Computed values

Calculations on vacancy-ordered double perovskite Rb2SnCl6 (space group Fm-3m) (-3% uniaxial strain along [110]) with MACE-MPA-0 (machine-learned potential) yield an elastic strain energy of 1.230 meV/atom and a uniaxial stress σ (positive in tension) of -0.444 GPa.

With PBE+U, we obtain for Co3ZnCr2O8 (space group C2) a largest atomic spin magnetic moment of 2.680 μB.

With optB88-vdW, we obtain for WRe3O12 (space group Pmm2) (remark: doubtful: it includes the strain energy of another functional's geometry) an E$_{form}$ of -1.8 eV/atom.

With GW (G0W0 from PBE), we obtain for GeSiO4 (space group Cmmm) (+1.5% biaxial strain in the (001) plane, other dimensions held) a theoretical energy band gap of 4.5 eV.

Calculations on ordered Ge$_{0.2}$Sn$_{0.8}$C (space group No. 160) with LDA yield a near-Fermi-level density of states (DOS, window half-width ≈ 0.2 eV) of 0.179 states/eV per atom.

Calculations on Ca$_{2}$O$_{6}$PbZr (space group No. 123) with PBE yield a B$_{0}$ of 137 GPa.

Calculations on InN$_{3}$ScY (space group No. 44) with PBEsol yield an effective mass of electrons of 0.38 mₑ.

Calculations on ordered PdVGe$_{0.5}$Si$_{1.5}$ (space group No. 6) with vdW-DF-cx (remark: doubtful) yield a near-Fermi-level density of states (DOS, window half-width ≈ 0.2 eV) of 0.334 states/eV per atom.

Calculations on PtRu (space group No. 187) (pressure: 4 GPa) with PET-MAD-S 1.6 (machine-learned potential) yield a mean atomic volume of 14 Å³/atom.

Calculations on GeSi$_{2}$ (space group No. 12) (biaxial ε$_{∥}$ = +3%, (001) plane) with GFN1-xTB (tight binding) yield a mean atomic volume of 24 Å³/atom.

Calculations on Ag$_{6}$AuCuIn$_{4}$ (space group No. 8) with PBEsol yield a mean Cu-site bond distance (CN = 12) of 2.897 Å.

Calculations on W2S3Te (space group P3m1) with HSE06 yield a theoretical energy band gap of 0.8 eV.